Calculated properties

HISS run on an O vacancy near the interface of amorphous La2O3 on amorphous HfO2, 1.2 Å into the amorphous HfO2 from interface 2, at a site bonded to 3 Hf + 1 La (remark: one site in one model; the glass itself may hold the carrier; a lower structure may be missing; the same calculation in HSE06 missed its lab check) finished: transition level above valence band of amorphous La2O3 (+2/0) = 4.54 eV
r²SCAN run on missing O atom near the interface of amorphous La2O3 with amorphous SiO2, interface 2, depth 3.3 Å into a-SiO2, 2 silicon neighbors (remark: one site in one model; a metastable level in HSE06; a nearby site is lower; a lower state of another sort isn't counted; the same calculation in HSE06 missed its lab check) finished: transition level above valence band of amorphous La2O3 (+2/+1) = 0.83 eV